Calculated properties

compound  symmetry  functional  result  experiment
lanthanum yttrium aluminum oxide LaYAl2O6  R32  hybrid DFT (HSE06)  computed E_g (direct) 6.28 eV; crystal density 5.98 g/cm³; energy relative to competing phases 36 meV/atom  -
Ni(ClO4)2  R-3  hybrid DFT (HSE06)  computed E_g (direct) 5.66 eV  -
CsFeVSe4  I-4  DFT (r2SCAN)  computed E_g (direct) 0.25 eV  -
gallium hafnium chloride Ga2HfCl6  P-31m  hybrid DFT (HSE06)  computed E_g (direct) 3.82 eV  -
lutetium tantalum niobium oxide Lu5Ta2Nb3O20  C2/c  r²SCANh  computed E_g (direct) 5.14 eV; crystal density 8.62 g/cm³; energy relative to competing phases 2 meV/atom  -
SrCa2N2  P-3m1  DFT-PBEsol  computed E_g (direct) 1.78 eV  -
cesium lutetium cadmium telluride CsLuCdTe3  Cmcm  HSEsol  computed E_g (direct) 2.18 eV; crystal density 6.17 g/cm³; energy relative to competing phases -9 meV/atom  density = 6.106 g/cm³ (orthorhombic, X-ray density)
intermetallic Ti3Fe3CoAl  R3m  hybrid DFT (HSE06)  computed E_g (direct) 0.64 eV  -